We ran DFT (PBEsol) on PdNi2CoIn2 [Cmmm] and found that its density of states within about 0.2 eV of the Fermi level is 1.029 states/eV per atom, its spin polarisation near the Fermi level is -51.08 % and its largest spin moment on one atom is 2.055 μB.
We ran HSE12s on Cu2 Pt6 Zn1 [Fmmm, #69] and found that its density of states within about 0.2 eV of the Fermi level is 0.453 states/eV per atom.
We ran rev-vdW-DF2 on Ta1 Ti1 W6 [P4/mmm, #123] and found that its density of states within about 0.2 eV of the Fermi level is 0.558 states/eV per atom.
We ran WC on Co1 Ge1 Pt3 Si3 [Pm, #6] and found that its density of states within about 0.2 eV of the Fermi level is 0.294 states/eV per atom.
We ran HSE06 hybrid DFT on Sn3Pb [I-42d] (remark: doubtful: the k-mesh, or the interpolation on it, may be too coarse) and found that its density of states within about 0.2 eV of the Fermi level is 0.425 states/eV per atom.
When Bi1 Sc1 Zr1 [I4/mmm, #139] (-4.5% biaxial strain in the (110) plane) is calculated with LDA (VWN), the density of states within about 0.2 eV of the Fermi level is 1.028 states/eV per atom.
When Sb5Se2 [I4/mmm] is calculated with HSE12 (remark: doubtful), the density of states within about 0.2 eV of the Fermi level is 0.478 states/eV per atom.
We ran TM on Hf1 Mo1 Ta4 [Amm2, #38] (on the lattice of Ta4NbMo) and found that its density of states within about 0.2 eV of the Fermi level is 1.286 states/eV per atom.
We ran HSE06 hybrid DFT on Cu1 Po2 Rb2 [Ibam, #72] (+1.5% biaxial strain in the (001) plane) and found that its density of states within about 0.2 eV of the Fermi level is 0.610 states/eV per atom.
When ordered Sn0.5Si0.5P [I-42d, #122] is calculated with HSE06 hybrid DFT, the density of states within about 0.2 eV of the Fermi level is 0.058 states/eV per atom.
When Hf2VIn [P4/mmm] is calculated with DFT (PBEsol), the density of states within about 0.2 eV of the Fermi level is 1.064 states/eV per atom and the mean Fermi velocity is 2.812 10⁵ m/s.
We ran DFT (PBEsol) on Ag1 In1 Sr6 [I4/mmm, #139] (+1.5% uniaxial strain along [110], other dimensions held) and found that its density of states within about 0.2 eV of the Fermi level is 0.947 states/eV per atom, its energy relative to the unstrained cell is 0.775 meV/atom and its uniaxial stress, positive in tension is 0.485 GPa.